{"formula": "α-quartz SiO₂", "sg": "P3₂21", "case": "defect pair of C at the Si position and Al at the Si position (CSi–AlSi), spin-polarized, total moment 1 μB at charge state 0 and 0 μB at charge state -1", "xc": "r²SCAN", "remark": "from an extrapolated curve; such values missed their lab check", "relaxation energy (charge 0, from the geometry of charge -1) [eV]": 1.03}
{"formula": "diamond cubic Si", "case": "defect pair of Ni in an interstitial position and Se on a lattice site (Niᵢ–Se(Si)), spin-polarized, total moment 0 μB at charge state +2 and 1 μB at charge state +1", "xc": "r²SCAN", "remark": "such values missed their lab check", "relaxation energy (charge +2, from the geometry of charge +1) [eV]": 0.05, "Huang Rhys factor (charge +2, from the geometry of charge +1)": 2.4, "effective phonon energy (charge +2, along the +2/+1 configuration coordinate) [meV]": 19, "relaxation energy (charge +1, from the geometry of charge +2) [eV]": 0.04, "Huang Rhys factor (charge +1, from the geometry of charge +2)": 2.6, "effective phonon energy (charge +1, along the +2/+1 configuration coordinate) [meV]": 17}
{"formula": "wurtzite GaN", "sg": "P6₃mc", "case": "defect pair of H in an interstitial position and Sn at the Ga position (Hᵢ–Sn(Ga)), spin state with total moment 1 μB for defect charge +1 and 0 μB for defect charge 0, metastable form of the defect at charge +1", "xc": "r²SCAN", "remark": "one charge is never the lowest (negative U); such values missed their lab check", "relaxation energy (charge +1, from the geometry of charge 0) [eV]": 0.65, "Huang Rhys factor (charge +1, from the geometry of charge 0)": 16, "effective phonon energy (charge +1, along the +1/0 configuration coordinate) [meV]": 35, "relaxation energy (charge 0, from the geometry of charge +1) [eV]": 0.96, "Huang Rhys factor (charge 0, from the geometry of charge +1)": 19, "effective phonon energy (charge 0, along the +1/0 configuration coordinate) [meV]": 47}
{"formula": "4H-SiC", "case": "defect pair of interstitial C and interstitial C (Cᵢ–Cᵢ), spin-polarized, total moment 1 μB at charge state +1 and 0 μB at charge state 0", "xc": "DD-r²SCAN", "remark": "such values missed their lab check", "relaxation energy (charge +1, from the geometry of charge 0) [eV]": 0.45, "Huang Rhys factor (charge +1, from the geometry of charge 0)": 5.7, "effective phonon energy (charge +1, along the +1/0 configuration coordinate) [meV]": 73, "relaxation energy (charge 0, from the geometry of charge +1) [eV]": 0.51, "Huang Rhys factor (charge 0, from the geometry of charge +1)": 6.0, "effective phonon energy (charge 0, along the +1/0 configuration coordinate) [meV]": 81}
{"formula": "α-Al₂O₃", "case": "oxygen divacancy (VO–VO), spin-polarized, total moment 0 μB at charge state 0 and 1 μB at charge state -1", "xc": "HSE", "remark": "such values missed their lab check", "relaxation energy (charge 0, from the geometry of charge -1) [eV]": 1.28, "Huang Rhys factor (charge 0, from the geometry of charge -1)": 27, "effective phonon energy (charge 0, along the 0/-1 configuration coordinate) [meV]": 38, "relaxation energy (charge -1, from the geometry of charge 0) [eV]": 1.08, "Huang Rhys factor (charge -1, from the geometry of charge 0)": 25, "effective phonon energy (charge -1, along the 0/-1 configuration coordinate) [meV]": 33}
{"formula": "HfZrO4", "sg": "Pc", "case": "Mg on Hf's site next to a vacancy of O, on the O site with 2 Hf + 1 Zr neighbours at a mean 2.11 Å, net spin 1 μB at charge -1 and 0 μB at charge -2, in a metastable form at charge -2", "xc": "HISS", "remark": "such values missed their lab check", "relaxation energy (charge -1, from the geometry of charge -2) [eV]": 1.05, "Huang Rhys factor (charge -1, from the geometry of charge -2)": 28, "effective phonon energy (charge -1, along the -1/-2 configuration coordinate) [meV]": 32, "relaxation energy (charge -2, from the geometry of charge -1) [eV]": 0.92, "Huang Rhys factor (charge -2, from the geometry of charge -1)": 25, "effective phonon energy (charge -2, along the -1/-2 configuration coordinate) [meV]": 30}
{"formula": "zinc blende GaAs", "sg": "F-43m", "case": "Ga-on-As antisite (GaAs), spin-polarized, total moment 3 μB at charge state +1 and 2 μB at charge state 0", "xc": "r²SCAN", "remark": "the spin is unsure; one charge would lose its carrier to a band; from an extrapolated curve; such values missed their lab check", "relaxation energy (charge +1, from the geometry of charge 0) [eV]": 0.18, "Huang Rhys factor (charge +1, from the geometry of charge 0)": 11}
{"formula": "monoclinic HfO₂", "case": "defect pair of Li in an interstitial position and Ti at the Hf position (Liᵢ–Ti(Hf)), spin-polarized, total moment 0 μB at charge state +1 and 1 μB at charge state 0", "xc": "HSE", "remark": "such values missed their lab check", "relaxation energy (charge +1, from the geometry of charge 0) [eV]": 1.01, "Huang Rhys factor (charge +1, from the geometry of charge 0)": 24, "effective phonon energy (charge +1, along the +1/0 configuration coordinate) [meV]": 36, "relaxation energy (charge 0, from the geometry of charge +1) [eV]": 1.12, "Huang Rhys factor (charge 0, from the geometry of charge +1)": 27, "effective phonon energy (charge 0, along the +1/0 configuration coordinate) [meV]": 35}